DFT results

ordered TaW0.5Mo0.5 (space group P4mm, no. 99) by HSEsol => volume 16.3 Å3/atom
KCuI2 (space group I-42d, no. 122) by r²SCAN => volume 35.4 Å3/atom
MnCuGa (space group P63/mmc, no. 194), biaxially strained by +1.6% in the (11-20) plane by HSEsol => net magnetization 1.32 μB per atom
Ba2N2H (space group C2/c, no. 15), biaxially strained by -2% in the (001) plane by SevenNet-0 (machine-learned potential) (remark: without LO-TO splitting) => highest optical phonon frequency at Γ 1326 cm^-1
Ti2Pt3 (space group C2/m, no. 12) by r2SCAN+rVV10 => DOS within ~0.2 eV of E_F 0.794 states/eV per atom
Fe4Ir (space group I4/m), +2% uniaxial strain along [110] by r²SCAN => DOS within ~0.2 eV of E_F 0.491 states/eV per atom, electron spin polarization in an energy window around E_F -18.88 %, highest spin magnetic moment among all atomic sites 2.956 μ_B, strain energy 2.529 meV/atom, uniaxial stress (tension positive) 3.206 GPa
LaPbSbO6 (space group P312), +2% biaxial strain in the (11-20) plane, other dimensions held by GGA-PBEsol => computed energy gap 1.99 eV
MgCd2S2Se (space group Imm2) by GGA-PBEsol => E_form -0.84 eV per atom
Ti3Rh2CoAl3 (space group P-62m, no. 189) by r²SCAN => DOS within ~0.2 eV of E_F 0.496 states/eV per atom, electron spin polarization in an energy window around E_F 11.17 %, highest spin magnetic moment among all atomic sites 0.763 μ_B
HgZn3Se2Te2 (space group Cm, no. 8) by GGA-PBEsol => E_form -0.41 eV per atom
SrZrF6 (space group Fm-3m) by PET-MAD-S 1.6 (machine-learned potential) => volume 21.8 Å3/atom
CdGe3C2 (space group P3m1, no. 156), at 5 GPa by HISS => computed energy gap 0.00 eV